Computed values

* CdDyRbBr<sub>6</sub> in No. 163: r2SCAN+rVV10 E<sub>form</sub> -1.7 eV atom⁻¹
* mu-Fe<sub>7</sub>Ta<sub>6</sub>: DFT-r2SCAN E<sub>form</sub> -0.1 eV atom⁻¹
* Rb2KTiOF5 in I4mm: DFT-r2SCAN average volume per atom 18 A^3/atom
* TaScP<sub>2</sub> in No. 160: DFT-r2SCAN bulk elastic modulus 147 GPa